First-principles data

Formula & Symmetry & Case & Functional & Remark & Surface energy [J/m2] & experimental value \\
\hline
monoclinic Lu$_{12}$Zr$_{10}$GeSiO$_{42}$(312) & No. 8 & - & r2SCAN meta-GGA & - & 1.13 & - \\
rhombohedral PdGe$_{23}$N$_{32}$(21$\bar{3}$1) & No. 166 & - & r2SCAN meta-GGA & may be polar & 2.20 & - \\
cubic MgPd$_{2}$Ga(110) & No. 225 & - & r2SCAN meta-GGA & - & 1.12 & - \\
trigonal PdPt$_{3}$Sn$_{4}$(01$\bar{1}$1) & No. 164 & - & r2SCAN meta-GGA & - & 1.18 & - \\
Ga2(NH2)F5 & C2 & (110) surface & r2SCAN meta-GGA & - & 0.65 & - \\
Zr3Tl2C2 & R-3m & (0001) surface & r2SCAN meta-GGA & - & 0.51 & - \\
MgCuAs & P4/nmm & (113) surface & r2SCAN meta-GGA & - & 0.76 & - \\
monoclinic MgAl$_{2}$O$_{4}$(11$\bar{2}$) & No. 13 & - & r2SCAN meta-GGA & may be polar & 2.13 & MgAl2O4 (spinel, Fd-3m): mean surface energy 1.8 J/m² (surface enthalpy, average over faces, derived indirectly, oxide melt solution calorimetry) \\